We ran DFT (r2SCAN) on hexagonal VSiC$_2$ [P6$_3$mc] and found that its Fermi-level density of states is 0.491 states/eV per atom.
We ran TPSS on rhombohedral Bi$_2$RuFeO$_6$ [R3] and found that its Fermi-level density of states is 0.486 states/eV per atom, its spin polarisation in the vicinity of the Fermi level is 66.21 % and its largest local spin magnetic moment μ$_{spin}$ is 3.736 μ_B.
We ran DFT (PBE) on BaSrTa2O6 [Amm2] (+0.8% uniaxial strain along [100]) (remark: doubtful) and found that its Fermi-level density of states is 0.255 states/eV per atom.
We ran DFT (r2SCAN) on orthorhombic TiTa [Cmmm] ([100] axis strained uniaxially by -2.4%) and found that its Fermi-level density of states is 1.622 states/eV per atom, its average Fermi velocity is 3.767 10⁵ m/s, its strain energy is 2.472 meV/atom and its uniaxial stress (+ tensile, − compressive) is -1.786 GPa.
When Mn [Fm-3m] (started as fcc) is calculated with rSCAN, the Fermi-level density of states is 1.340 states/eV per atom and the average Fermi velocity is 4.332 10⁵ m/s.
We ran DFT (PBEsol) on tetragonal Ca$_2$HfVO$_6$ [P4/mmm] (using the Ca$_2$TiVO$_6$ cell parameters) (remark: doubtful) and found that its Fermi-level density of states is 0.273 states/eV per atom and its largest local spin magnetic moment μ$_{spin}$ is 0.456 μ_B.
When fcc iridium [Fm$\bar{3}$m] is calculated with DFT (PBE), the Fermi-level density of states is 0.973 states/eV per atom and the average Fermi velocity is 7.683 10⁵ m/s.
When Hg2TeS [R-3m] is calculated with DFT (PBEsol), the Fermi-level density of states is 0.553 states/eV per atom.